PaHo₃Tl₃S₈ in R3̄m by hybrid DFT (HSE06) (remark: 4f levels left out) → calculated band gap Eg 1.88 eV
Ca2NiIr3Sb4 in P-4m2 by DFT (r2SCAN) → per-atom electron population of the occupied Sb(5p) states 3.6, centroid of the occupied Sb 5p PDOS (EF = 0) -4.19 eV
NiRuZnGa in F-43m by DFT (r2SCAN) → bulk modulus K 197 GPa
VSrNaF₆ in P312 by hybrid DFT (HSE06) → calculated min. direct gap 3.75 eV
ordered CaCuSb₀.₅P₀.₅ in P6̄m2 by DFT (r2SCAN) → bulk modulus K 67 GPa
Sc₃YSb₄ in Cmmm by r²SCAN+rVV10 → second-order elastic constant C11 122 GPa, second-order elastic constant C12 23.4 GPa, second-order elastic constant C13 65.5 GPa, second-order elastic constant C22 164 GPa, second-order elastic constant C23 23.0 GPa, second-order elastic constant C33 122 GPa
Ca₂BaGe₄ in Immm by DFT (r2SCAN) → electronic DOS at the Fermi energy 0.38 per eV per atom
Cr₃P₂O₈ in P2₁/c by r²SCAN+U shifted to the HSE06 gap → index of refraction at 589 nm for light polarized 20° from the c-axis 1.73, refractive index for 589 nm light polarised at an angle of 17° to the a-axis 1.77, index of refraction for b-polarized light (589 nm) 1.78
Rh₅TiSc₂B₂ in P4/mbm by DFT (r2SCAN) → partial DOS of Sc 3d states at EF per eV and Sc atom 0.12, partial DOS of Ti 3d states at EF per eV and Ti atom 0.29, partial DOS of Rh 4d states at EF per eV and Rh atom 0.23, partial DOS of B 2p states at EF per eV and B atom 0.10
Ni₃Dy₂Si₅ in Ibam by DFT (r2SCAN) → reflectance at 450 nm 48 %, reflectance at 550 nm 48 %, reflectance at 633 nm 49 %, reflectance at 650 nm 49 %
VInRbCl₆ in P3̄1c by r²SCAN+U+rVV10 → dNN(V–Cl) 2.49 Å, dNN(In–Cl) 2.53 Å, dNN(Rb–Cl) 3.23 Å
Ga₂RuCo in P4/mmm by DFT (r2SCAN) → maximum ρλ over the transport axes 17.8 ×10⁻¹⁶ Ω m²
PoCl in C2/m by r²SCAN with spin–orbit coupling → magnitude of the valence-band spin splitting 0.00 meV, linear spin-splitting coefficient for holes 0.00 eV Å, conduction-electron spin splitting 0.00 meV, SOC-induced spin-splitting parameter α (conduction band) 0.00 eV Å
Pt2Bi in C2/m by DFT (r2SCAN) → reflectance at 450 nm 55 %, reflectance at 550 nm 62 %, reflectance at 633 nm 63 %, reflectance at 650 nm 64 %
Gd₅Sb₃ in P6₃/mcm by r²SCAN+rVV10 → mean atomic volume 28.3 Å3/atom
ZnIr₂Ba in R3̄m by DFT (r2SCAN) → absorptive part of the interband relative permittivity at 0.5 eV 97, absorptive part of the interband relative permittivity at 0.75 eV 60, absorptive part of the interband relative permittivity at 1 eV 25, absorptive part of the interband relative permittivity at 1.25 eV 15, absorptive part of the interband relative permittivity at 1.5 eV 11, absorptive part of the interband relative permittivity at 2 eV 9.4
Zr₂CrNa₃S₆ in C2/m by DFT (r2SCAN) → dNN(Cr–S) 2.48 Å, dNN(Zr–S) 2.58 Å, dNN(Na–S) 2.80 Å
PaCaLi₂Se₄ in I4̄m2 by DFT (r2SCAN) → electron effective mass for density of states calculations 1.0 m_0, effective density of states at the conduction band edge at 300 K 2.6e+19 cm^-3, energy difference from the first conduction band to the next with the same spin 0.08 eV, hole density-of-states effective mass 27 m_0, effective valence band density of states (300 K) 3.6e+21 cm^-3, energy separation to the next valence band of the same spin 0.00 eV
Zr₅Si₂Te₂ in Cmce by DFT (r2SCAN) → mean atoms-in-molecules (AIM) charge on Zr 1.25 e, mean atoms-in-molecules (AIM) charge on Si -1.75 e, mean atoms-in-molecules (AIM) charge on Te -1.37 e
InAgCu in Ima2 by DFT (r2SCAN) → energy width ΔE of the hyperbolic window 0.00 eV, mean ε2 over 800–2500 nm (interband only, no Drude term) 54
CoZr₃C in Cmcm by DFT (r2SCAN) → Curie–Weiss temperature 190 K
Ga₃RuSc₂ in P6₃/mmc by DFT (r2SCAN) → absorptive part of the interband relative permittivity at 0.5 eV 33, absorptive part of the interband relative permittivity at 0.75 eV 29, absorptive part of the interband relative permittivity at 1 eV 34, absorptive part of the interband relative permittivity at 1.25 eV 34, absorptive part of the interband relative permittivity at 1.5 eV 26, absorptive part of the interband relative permittivity at 2 eV 22
Ga₃PtPd₂Zr₃ in P6̄ by DFT (r2SCAN) → dNN(Pd–Ga) 2.60 Å, dNN(Pt–Ga) 2.69 Å, dNN(Zr–Pt) 2.77 Å, dNN(Zr–Pd) 2.79 Å
Al₉Ag₂Ca₃ in Immm by DFT (r2SCAN) → Vzz at the Ag nucleus 2.53 ×10²¹ V/m², silver electric field gradient (EFG) asymmetry parameter 1